We ran r2SCAN+rVV10 on pyridine adsorbed on fluorinated bixbyite In2O3(111), with 10.1 F per nm² (intact molecule, surface coverage 0.56 nm^-2) (remark: one of several forms of this termination) and found that its shortest N_ads–In_surf bond distance is 2.27 angstrom.